Simulation summary

hexagonal Rh3Cr3SiP2 [P-62m, no. 189] was studied in PBE, where its volume equals 13.5 Å³/atom.
MnCl2 [P-31m] was studied in r2SCAN, where its volume equals 21.7 Å³/atom.
Within HSE06, tetragonal KDA [I-42d, no. 122] is found to have a volume of 13.2 Å³/atom.
orthorhombic Fe2CuLiTe2Se2 [P222_1, no. 17] was studied in PBEsol, where its volume equals 23.1 Å³/atom.
Within r²SCAN+rVV10, monoclinic ZnSi4P4Br2 [Pm, no. 6] is found to have a volume of 21.6 Å³/atom.
Within r2SCAN, orthorhombic PdNiTi2 [Pmmn, no. 59] is found to have a volume of 14.4 Å³/atom.
Within r2SCAN, tetragonal Co3FeMn6 [P4/nmm, no. 129] is found to have a volume of 12.6 Å³/atom.
Within r²SCAN+rVV10, hexagonal BiBa2At [P6_3/mmc, no. 194] is found to have a volume of 47.9 Å³/atom.